Simulation summary

We ran RPBE on rescaled r2SCAN geometries on cleavage along a (111) plane doped with S at Cu sites in Cu in Fm$\bar{3}$m (6.03 S per nm² or 1 per 3 primitive cells of the plane, neutral cell, cut between atomic planes 2.06 Å apart) (remark: not checked against measurements) and found that its Griffith work of fracture after relaxation (both fracture surfaces together) is 1.00 J/m².
We ran rev-vdW-DF2 on rescaled r2SCAN+rVV10 geometries on mode I cleavage on (010) in P in Cmce (black-phosphorus-type structure, axes a < c < b, cut between atomic planes 3.22 Å apart) (remark: not checked against measurements) and found that its Griffith work of fracture after relaxation in a 1×1 in-plane cell (both fracture surfaces together) is 0.497 J/m², its ideal work of separation W$_{sep}$ to create two unrelaxed surfaces is 0.482 J/m² and its peak traction for rigid separation, estimated at the r2SCAN+rVV10 peak opening is 2.38 GPa.
We ran GGA-PBEsol on mode I cleavage on (001) in Fe1 Ni1 in P4/mmm (L10 structure, cut between atomic planes 1.77 Å apart, with Ni outermost on one side and Fe on the other) (remark: not checked against measurements) and found that its Griffith work of fracture after relaxation in a 1×1 in-plane cell (both fracture surfaces together) is 5.70 J/m², its ideal work of separation W$_{sep}$ to create two unrelaxed surfaces is 5.77 J/m², its maximum traction under rigid separation is 38.2 GPa, its opening δ at σ$_{max}$ is 0.6 angstrom and its unrelaxed work of separation per bond broken is 0.55 eV.
We ran HSE06 on r2SCAN geometries on mode I cleavage on (111) in Mg1 O1 in Fm$\bar{3}$m (cut between atomic planes 1.21 Å apart, with O outermost on one side and Mg on the other) (remark: not checked against measurements; may depend on the slab's thickness) and found that its Griffith work of fracture after relaxation in a 1×1 in-plane cell (both fracture surfaces together) is 11.51 J/m².
When mode I cleavage on (10$\bar{1}$1) in Mg in P6$_3$/mmc (cut between atomic planes 2.02 Å apart) is calculated with RPBE on rescaled r2SCAN geometries (remark: not checked against measurements), the Griffith work of fracture after relaxation in a 1×1 in-plane cell (both fracture surfaces together) is 1.185 J/m², the ideal work of separation W$_{sep}$ to create two unrelaxed surfaces is 1.192 J/m² and the ideal cleavage strength (rigid separation, estimated at the opening where the r2SCAN stress peaks) is 6.84 GPa.
When mode I cleavage on (100) in Be1 Cu1 in Pm$\bar{3}$m (cut between atomic planes 1.34 Å apart, with Cu outermost on one side and Be on the other) is calculated with r²SCAN (remark: not checked against measurements), the Griffith work of fracture after relaxation in a 1×1 in-plane cell (both fracture surfaces together) is 4.16 J/m², the ideal work of separation W$_{sep}$ to create two unrelaxed surfaces is 4.35 J/m², the maximum traction under rigid separation is 25.7 GPa, the opening δ at σ$_{max}$ is 0.71 angstrom and the unrelaxed work of separation per bond broken is 0.32 eV.
We ran r2SCAN+rVV10 on r2SCAN geometries on mode I cleavage on (001) in Ir1 Si1 in Pnma (MnP-type structure, axes b < a < c, cut between atomic planes 0.79 Å apart, with Si outermost on both sides) (remark: not checked against measurements; r2SCAN probably overstates the clean faces' magnetism) and found that its Griffith work of fracture after relaxation in a 1×1 in-plane cell (both fracture surfaces together) is 5.41 J/m², its ideal work of separation W$_{sep}$ to create two unrelaxed surfaces is 5.85 J/m² and its ideal cleavage strength (rigid separation, estimated at the opening where the r2SCAN stress peaks) is 37.6 GPa.
We ran r²SCAN on mode I cleavage on (01$\bar{1}$2) in C1 W1 in P$\bar{6}$m2 (WC-type structure, cut between atomic planes 0.41 Å apart, with C outermost on one side and W on the other) (remark: not checked against measurements; r2SCAN probably overstates the clean faces' magnetism) and found that its Griffith work of fracture after relaxation in a 1×1 in-plane cell (both fracture surfaces together) is 8.49 J/m², its ideal work of separation W$_{sep}$ to create two unrelaxed surfaces is 10.73 J/m², its maximum traction under rigid separation is 83.3 GPa, its opening δ at σ$_{max}$ is 0.53 angstrom and its unrelaxed work of separation per bond broken is 1.88 eV.
We ran PBEsol on rescaled r2SCAN geometries on cleavage on the (10-11) plane of ZrB2 in P6/mmm (AlB2-type structure, cut between atomic planes 1.45 Å apart, with B outermost on both sides) (remark: not checked against measurements) and found that its Griffith work of fracture after relaxation in a 1×1 in-plane cell (both fracture surfaces together) is 6.36 J/m², its ideal work of separation W$_{sep}$ to create two unrelaxed surfaces is 6.78 J/m² and its ideal cleavage strength (rigid separation, estimated at the opening where the r2SCAN stress peaks) is 50.4 GPa.
We ran RPBE on rescaled r2SCAN geometries on mode I cleavage on (010) in Si1 Ti1 in Pnma (FeB-type structure, axes b < c < a, cut between atomic planes 1.82 Å apart, with Ti and Si outermost on both sides) (remark: not checked against measurements) and found that its Griffith work of fracture after relaxation in a 1×1 in-plane cell (both fracture surfaces together) is 3.47 J/m², its ideal work of separation W$_{sep}$ to create two unrelaxed surfaces is 3.85 J/m² and its ideal cleavage strength (rigid separation, estimated at the opening where the r2SCAN stress peaks) is 29.8 GPa.
When cleavage on the (0001) plane of Si in P63/mmc (hexagonal-diamond structure, cut between atomic planes 2.37 Å apart, reconstructed in a cell of 3.83 × 6.63 Å) is calculated with PBEsol on rescaled r2SCAN geometries (remark: not checked against measurements; may depend on the slab's thickness), the ideal work of separation to form two relaxed surfaces in the most favorable configuration found with r2SCAN is 2.79 J/m².
We ran PBEsol on rescaled r2SCAN geometries on cleavage along a (100) plane doped with Se at Mo sites in Mo in Im$\bar{3}$m (2.52 Se per nm² or 1 per 4 primitive cells of the plane, neutral cell, cut between atomic planes 1.58 Å apart) (remark: not checked against measurements; may be of another magnetic state) and found that its Griffith work of fracture after relaxation (both fracture surfaces together) is 5.91 J/m².
When mode I cleavage on (10$\bar{1}$0) in Al3 Pd2 in P$\bar{3}$m1 (D513 structure, cut between atomic planes 1.22 Å apart, with Al outermost on one side and Pd and Al on the other, reconstructed in a cell of 5.16 × 8.43 Å) is calculated with r2SCAN+rVV10 on r2SCAN geometries (remark: not checked against measurements), the ideal work of separation to form two relaxed surfaces in the most favorable configuration found with r2SCAN is 3.48 J/m².
We ran optB88-vdW on rescaled r2SCAN+rVV10 geometries on mode I cleavage on (10$\bar{1}$0) in B1 N1 in P6$_3$/mmc (layered hexagonal structure, cut between atomic planes 1.44 Å apart, with B and N outermost on both sides, reconstructed in a cell of 2.50 × 13.05 Å) (remark: not checked against measurements; the clean faces are a reconstruction, which may need heat to form; may depend on the slab's thickness; the slab may have begun to change phase, so it may depend on the thickness) and found that its relaxed work of separation (both faces together, for the lowest structure found in r2SCAN+rVV10) is 3.58 J/m².
We ran r²SCAN on mode I cleavage on (111) in Se1 Zn1 in F$\bar{4}$3m (with a stepped cut in a cell of 8.02 × 8.02 Å at 60°) (remark: not checked against measurements; may depend on the slab's thickness) and found that its ideal work of separation to form two relaxed surfaces in the most favorable configuration found with r2SCAN is 1.212 J/m².
When cleavage on the (0001) plane of HfB2 in P6/mmm (AlB2-type structure, cut between atomic planes 1.74 Å apart, with B outermost on one side and Hf on the other) is calculated with r²SCAN (remark: not checked against measurements; r2SCAN probably overstates the clean faces' magnetism), the Griffith work of fracture after relaxation in a 1×1 in-plane cell (both fracture surfaces together) is 8.26 J/m², the ideal work of separation W$_{sep}$ to create two unrelaxed surfaces is 8.48 J/m², the maximum traction under rigid separation is 52.1 GPa, the opening δ at σ$_{max}$ is 0.67 angstrom and the unrelaxed work of separation per bond broken is 0.75 eV.